Calculated properties

At the RPBE//r²SCAN+rVV10 level, the reaction Hf* + SiBr4(g) → [1 Si in Hf's place]* + HfBr4(g) at a top Hf atom (originally bonded to 6 O) on bare m-HfO₂(-111) surface (periodic surface cell, 1.31 nm² in area) (remark: not checked against measurements) shows a reaction energy of the conversion of 0.45 eV. At the ωB97M-V//r²SCAN+rVV10 level, the reaction Mg* + NbCl5(g) → [1 Nb in Mg's place, with 3 Cl adsorbed]* + MgCl2(g) at a top Mg atom (originally bonded to 5 O) on MgO (100) surface, no adsorbates (periodic surface cell, 1.41 nm² in area) (remark: not checked against measurements) shows a reaction energy of the conversion of -1.81 eV. At the RPBE//r²SCAN+rVV10 level, the reaction Zr* + TaF5(g) → [1 Ta in Zr's place, with 1 F adsorbed]* + ZrF4(g) at a top Zr atom (originally bonded to 6 O) on bare m-ZrO₂(-111) surface (periodic surface cell, 1.33 nm² in area) (remark: not checked against measurements) shows a reaction energy of the conversion of -0.48 eV. At the RPBE//r²SCAN+rVV10 level, the reaction Zn* + WCl6(g) → [1 W in Zn's place, with 4 Cl adsorbed]* + ZnCl2(g) at a top Zn atom (originally bonded to 3 O) on adsorbate-free wurtzite ZnO(10-10) (periodic surface cell, 1.34 nm² in area) (remark: not checked against measurements; a state may be metastable) shows a reaction energy of the conversion of -5.02 eV. At the ωB97M-V//r²SCAN+rVV10 level, the reaction Ga* + BF3(g) → [1 B in Ga's place]* + GaF3(g) at a top Ga atom (originally bonded to 3 O) on β-Ga₂O₃ (010), clean surface (periodic surface cell, 1.37 nm² in area) (remark: not checked against measurements; the surface is metastable, as it has a lower form) shows a reaction energy of the conversion of 0.63 eV. At the ωB97M-V//r²SCAN+rVV10 level, the reaction In* + 2 Zn(CH3)2(g) → [2 Zn in In's place, with 1 CH3 adsorbed]* + In(CH3)3(g) at a top In atom (originally bonded to 5 O) on clean bixbyite In₂O₃(111) (periodic surface cell, 1.78 nm² in area) (remark: not checked against measurements; a state may be metastable) shows a reaction energy of the conversion of -0.42 eV. At the ωB97M-V//r²SCAN+rVV10 level, the reaction Sn* + TiCl4(g) → [1 Ti in Sn's place]* + SnCl4(g) at a top Sn atom (originally bonded to 5 O) on bare rutile-phase SnO₂(110) slab (periodic surface cell, 1.29 nm² in area) (remark: not checked against measurements; sensitive to the slab's thickness) shows a reaction energy of the conversion of -0.80 eV. At the RPBE//r²SCAN+rVV10 level, the reaction Ti* + 2 Ga(CH3)3(g) → [2 Ga in Ti's place, with 2 CH3 adsorbed]* + Ti(CH3)4(g) at a top Ti atom (originally bonded to 5 O) on bare rutile-phase TiO₂(110) slab (periodic surface cell, 1.15 nm² in area) (remark: not checked against measurements; a state may be metastable; sensitive to the slab's thickness; the new atom lies far from the old one's site) shows a reaction energy of the conversion of 2.75 eV.